compound & space group & case & method & remark & result \\
\hline
4H-SiC & P6₃mc & S_C-Oᵢ, 4H polytype, charge 0, Cs symmetry, local vibrational mode: the highest of 2 & r2SCAN & the structure may be metastable in r2SCAN; may lie within the host's longitudinal optical band & harmonic ¹⁶O → ¹⁸O isotope shift for the defect O atom -14.2 cm⁻¹ \\
CH3N(CH3)CH2CN(CH3)CH3 adsorbed on Ni(111) & - & - & rev-vdW-DF2 & this method missed its lab check & formation energy taking CH₄(g), NH₃(g) and H₂(g) as reference states 4.78 eV \\
complexation reaction [Ge(H₃SiO₄)(OH)₃] + H₄SiO₄ ⇌ [Ge(H₃SiO₄)₂(OH)₂] + H₂O in aqueous medium & - & ligand, in any protonation state: silicate & ωB97M-V/C-PCM//B3LYP-D4 with no outer waters & not checked against measurements, and ωB97M-V/SMD's mean absolute error on binding constants is 8.1 log units & log K value for the reaction at 25 °C 0.8 \\
gaseous TeMeCl & - & name: chloro(methyl)tellurium & ωB97X-D3(BJ) & - & ZPE 1.034 eV; lowest vibrational frequency in the harmonic approximation 136 cm⁻¹; highest vibrational frequency in the harmonic approximation 3208 cm⁻¹ \\
BN & F4̄3m & coherent twin boundary on (111), rotation-type twin, normal tensile strain ε_⊥ = 3%, enthalpy at the fixed stress of that strain, twin-to-twin separation 34 Å & TASK on r2SCAN geometries & not checked against measurements; a shift away from the gap comes only from the repetition & computed BGN -0.053 eV; valence band maximum relative to that of the perfect crystal 0.013 eV; conduction band offset relative to the perfect crystal (positive upward) 0.066 eV \\
m-HfO₂ & - & Cᵢ, spin state with total moment 0 μB for defect charge 0 and 1 μB for defect charge -1, metastable form of the defect at charge 0 & HSE06 & one charge is never the lowest (negative U); the host also self-traps holes; such barriers missed their lab check, and real ones can be far lower & activation barrier for capture of a hole at charge -1, Marcus model 0.83 eV \\
the first transition state in the aqueous cleavage of the Si-O bond of Si(OSiH3)(OH)2-OSiH3 (a cluster model of SiO2) by F⁻ with NH4⁺ & - & 3 further explicit waters, etchant at 1 mol/L, its parts already together, associative path; at this point: Si-F forms & ωB97M-V/SMD//B3LYP-D4 & - & Wiberg bond order (WBO) of the silicon–oxygen bond to the leaving group 0.63; net atomic charge of the silicon centre from intrinsic atomic orbitals 1.89 e; IAO charge on the leaving O -1.03 e; forming-bond Si–F Wiberg index 0.24 \\
the gas-phase dissociative electron attachment e⁻ + WOCl2 → WCl2⁻ + O & - & - & CCSD(T)//ωB97X-D3(BJ) & not checked against measurements; some of this molecule's thresholds have a large triples correction; a ground state's spin is unsure & E_th (thermochemical, 0 K) 5.65 eV \\
Si(110):H with one Si–H bond per top-layer atom & - & reaction Si-H* + BCl3 → Si-Cl* + BHCl2, surface cell area 1.25 nm², p = 10 Pa & transition-state theory on optB88-vdW//r2SCAN+rVV10 & r2SCAN+rVV10 missed its lab check on sticking probabilities & log10 of the net rate per site in s⁻¹ at 150 °C, ignoring competing reactions -7.6; log10 of the net rate per site in s⁻¹ at 250 °C, ignoring competing reactions -6.1; log10 of the net rate per site in s⁻¹ at 350 °C, ignoring competing reactions -5.1; log10 of the net rate per site in s⁻¹ at 450 °C, ignoring competing reactions -4.3 \\
tetragonal (P42/nmc) HfO₂ co-doped with La on 6.25% and Y on 6.25% of the cation sites, with compensating vacancies on 3.12% of the O sites & - & 0 GPa, Hf₂₈La₂Y₂O₆₂ quasirandom supercell, single configuration & r2SCAN+rVV10 & the tetragonal cell is distorted, and is tetragonal only on average & CN_eff(O) 3.4; average length of bonds to O 2.155 Å \\
acid hydrolysis of the Ge–O bond in the GeO₂ cluster model Ge(OH)₂F-OGe(OH)₃ by aqueous H₃O⁺ & - & 3 additional explicit water molecules, 1 M etchant, associative mechanism & ωB97M-V/SMD//B3LYP-D4 & this method missed its lab check; probably too high, as the hydronium must stay beside the bond & third-intermediate (adduct) electronic energy relative to the reactants at infinite separation -49.1 kJ/mol; E_elec rel. to isolated reactants (TS4, Ge-O breaking) -34.1 kJ/mol; electronic energy of the post-reaction complex with respect to the separated reactants -42.6 kJ/mol \\
adlayer of Cp on Ni/Si-terminated NiSi(010) (axes b < a < c) & - & slab area 1.16 × 10⁻¹⁴ cm² per cell & rev-vdW-DF2 & not checked against measurements & average formation energy per adsorbate at a coverage of 0.9 nm⁻², relative to gas-phase CH₄ and H₂ 4.19 eV; average formation energy per adsorbate at a coverage of 1.7 nm⁻², relative to gas-phase CH₄ and H₂ 4.36 eV; average formation energy per adsorbate at a coverage of 2.6 nm⁻², relative to gas-phase CH₄ and H₂ 4.50 eV; average formation energy per adsorbate at a coverage of 3.5 nm⁻², relative to gas-phase CH₄ and H₂ 4.73 eV \\
clean (0001) facet of α-Al₂O₃ & - & top Al atom (originally bonded to 3 O) carrying 2 Me2amd (the surface has 2 H on its O atoms; Me2amd = N,N'-dimethylacetamidinate), periodic surface cell, 1.37 nm² in area & r2SCAN+rVV10 & - & Bader charge on Al 2.57 e; combined Bader charge of the ligands -1.65 e; outward shift of the Al atom 1.08 Å; shortest bond length between the Al atom and the surface 1.79 Å; N_b(Al–surface), remaining 3 \\
reaction 27/2 NiSi2(s) + Ni(dmap)2(g) → 1/2 Si3N4(s) + 29/2 NiSi(s) + SiO2(s) + 10 SiC(s) + 12 H2(g) & - & dmap: 1-dimethylamino-2-propoxide & RPBE//rev-vdW-DF2 & this method missed its lab check, putting depositions too far uphill & ZPE-uncorrected reaction energy (electronic energies only) -8.52 eV; reaction free energy ΔG(T = 200 °C, p_i = 1 bar for each gas) -16.64 eV; reaction free energy ΔG(T = 300 °C, p_i = 1 bar for each gas) -17.78 eV; reaction free energy ΔG(T = 400 °C, p_i = 1 bar for each gas) -18.94 eV \\
gaseous Rh(NH3) & - & name: amminerhodium & B2GP-PLYP-D3(BJ)//ωB97X-D3(BJ) & - & E_elec(S = 3/2) − E_elec(S = 1/2) 0.45 eV \\
chlorine-passivated Ge(100)-2×1 surface with one chlorine atom on each dimer atom & - & etch step (*Ge)2(*GeCl)GeCl + H2O(g) → (*Ge)2(*GeCl)Ge(OH) + HCl(g) (H2O replacing Cl), simulation box with 1.28 nm² in-plane area & HSE06-D3(BJ)//r2SCAN+rVV10 with a CCSD(T) cluster correction & r2SCAN+rVV10 missed its lab check on barriers & activation energy from the adsorbed state 0.97 eV; TS energy relative to isolated reactants 0.48 eV; activation energy of the reverse reaction starting from the adsorbed products 0.10 eV; overall activation energy (maximum energy rise from any state to any later state, desorption included) 1.05 eV \\